DFT results

We ran r2SCAN on Ba3AlO4Cl (I4/mcm) and found that its formation energy per atom is -2.88 eV atom⁻¹.